DFT results

AlGa2Pd2Ni in P212121, without spin polarization / DFT-r2SCAN / calculated bandgap energy 0.00 eV
AlScN2 in Pna21 / DFT-r2SCAN / average volume per atom 12.1 Å³ per atom
copper aluminum ditelluride in P-4m2 / r2SCAN+rVV10 / mass density 5.31 g cm⁻³ / decomposition energy ΔEd (compound minus competing phases) 7 meV per atom / atomisation energy per atom 3.60 eV atom⁻¹ [lab value: CuAlTe2 (chalcopyrite, I-42d): density 5.5 g/cm³]
BiYCl6 in R3 / DFT-r2SCAN / incompressibility 8 GPa
La2SiAs in Cmcm / r2SCAN+rVV10 / mass density 5.64 g cm⁻³ / decomposition energy ΔEd (compound minus competing phases) 36 meV per atom / atomisation energy per atom 5.37 eV atom⁻¹ / density of states at the Fermi energy 0.45 per eV per atom
Cu2SrO3 in Cmmm / r2SCAN+U / average volume per atom 13.2 Å³ per atom
ZnMgS2 in I-42d, temperature: 300 / Boltzmann equation in r2SCAN / r2SCAN BTE lattice thermal conductivity at room temperature, averaged over x, y and z 14.72 W/m·K / r2SCAN phonon thermal conductivity κph in the direction of poorest heat conduction at room temperature 14.4 W/m·K / κph anisotropy ratio (max/min, 300 K, r2SCAN-BTE) 1.07 / mean fractional phonon linewidth at room temperature from r²SCAN Boltzmann transport calculations 1.02 % / off-diagonal share of the lattice thermal conductivity at room temperature from r2SCAN Boltzmann transport 1.35 %
WBeN2(20-21) in P63mc / r2SCAN+rVV10 (remark: may be polar) / surface energy σ 2.97 J m-2